First-principles data

Task: estimate the HSE06 result for ZnGa₂Po₂Te₂ in C2 (remark: doubtful: it includes the strain energy of another functional's geometry).
Answer: E_mix (ref. ZnGa₂Po₄ and ZnGa₂Te₄, both Fmm2) 0.019 meV atom⁻¹

Q: What does SCAN0 give for ZnGa₂Po₃Te in Cm (remark: doubtful: it includes the strain energy of another functional's geometry)?
A: The E_mix (ref. ZnGa₂Po₄ and ZnGa₂Te₄, both Fmm2) is 1.387 meV atom⁻¹.